{"formula": "In3Ga3AsSb5", "sg": "Cm", "xc": "v2-sregTM", "DOS within ~0.4 eV of EF [states/eV per atom]": 0.062}